First-principles data

1. CsAgThSe3 (#63): r2SCAN+rVV10 shifted to the HSE06 gap refractive index at 589 nm for light polarized along a 2.66, refractive index n_b at 589 nm 2.42, index of refraction for c-polarized light (589 nm) 2.66
2. Na2YScTe4 (P2/m): r2SCAN+rVV10 shifted to the HSE06 gap refractive index at 589 nm normal to the ab plane 2.84, refractive index n_b at 589 nm 3.32, refractive index at 589 nm for light polarized along a 3.35
3. NaBaSc(BO3)2 (R-3): r2SCAN shifted to the HSE06 gap real part of the refractive index at 589 nm with the electric field perpendicular to c 1.77, index of refraction for c-polarized light (589 nm) 1.71
4. LiBiNpS4 (#74): r2SCAN+rVV10 shifted to the HSE06 gap refractive index at 589 nm for light polarized along a 2.71, refractive index n_b at 589 nm 2.86, index of refraction for c-polarized light (589 nm) 2.75